GaScO₃ [R3c, no. 161] was studied in HSE06, where its theoretical band gap equals 5.66 eV. Within OFR2, Au₂CuSn₃ [Cmcm, no. 63] is found to have a theoretical band gap of 0.00 eV. BaFeNiP₂O₈ [R3, no. 146] was studied in HSE06 (remark: doubtful: the run may have ended in a false, metastable or unconverged electronic or spin state), where its theoretical band gap equals 0.00 eV. Within PBEsol, the NaO (11-20) surface [P6₃/mmc, no. 194] (3.7 Å film) is found to have a theoretical band gap of 1.22 eV. Within vdW-DF3-opt1, the Au₆CuAl₂ (001) surface [Fmmm, no. 69] (18.6 Å film) is found to have a theoretical band gap of 0.00 eV. Within HSEsol, a two-dimensional (2D) nanosheet of gray As [R-3m, no. 166] (1 layer) is found to have a theoretical band gap of 2.29 eV. Measurements on bulk As (amorphous) find a band gap of 1.18 eV (300 K). ordered Mg₀.₂₅Cd₀.₅Zn₀.₂₅O [C2/m, no. 12] was studied in HISS, where its theoretical band gap equals 3.05 eV. the Fe₄Pt₂Pd₃ (100) surface [C2/m, no. 12] (8.0 Å film) was studied in HSE06, where its theoretical band gap equals 0.00 eV. LuLaO2 [R-3m] was studied in SG4, where its theoretical band gap equals 0.00 eV. Within LDA, a slab cut parallel to the (110) plane of LaCoPdP₂ (about 8 Å thick ({100} on the underlying tetragonal axes)) is found to have a theoretical band gap of 0.00 eV. Within r²SCAN+rVV10, the MnSn₄Te₅ (110) surface [I4, no. 79] (20.7 Å film) (remark: not the ground state) is found to have a theoretical band gap of 0.33 eV. Within HSE06, ordered ZnS₀.₆Se₀.₄ [Imm2, no. 44] is found to have a theoretical band gap of 2.88 eV. BaLiCuAs₂ [P4/nmm, no. 129] was studied in HSE06, where its theoretical band gap equals 0.00 eV. The (111) surface of Mn2Rh6B [Fm-3m] (13.4 Å film) was studied in HSE06, where its theoretical band gap equals 0.00 eV. Within HSE06, ordered Cd₀.₆Zn₀.₄Se₀.₂S₀.₈ [Cm, no. 8] is found to have a theoretical band gap of 1.80 eV. the Sr₂OTe (110) surface [Cmcm, no. 63] (8.1 Å film) was studied in r2SCAN, where its theoretical band gap equals 2.53 eV. Within r2SCAN, BiMoN3 [C2/c] is found to have a theoretical band gap of 0.80 eV. Within PBEsol, the YZrB₄ (11-20) surface [P6/mmm, no. 191] (6.4 Å film) is found to have a theoretical band gap of 0.00 eV. Within HSE06, the Au₃Ag (100) surface [I4/mmm, no. 139] (8.1 Å film) is found to have a theoretical band gap of 0.00 eV. La₃YSb₄ [Cmmm, no. 65] was studied in HSE06, where its theoretical band gap equals 0.00 eV. A (100) film of CaVO3 (about 8 Å thick) was studied in PBEsol, where its theoretical band gap equals 0.00 eV. Within PBEsol+DMFT, Ag2CoIrTe4 [P2/m] is found to have a theoretical band gap of 0.00 eV. CsAgS3 [C2/c] was studied in r²SCAN50, where its theoretical band gap equals 4.89 eV. HgP₂ [Pna2₁, no. 33] was studied in HISS, where its theoretical band gap equals 2.23 eV.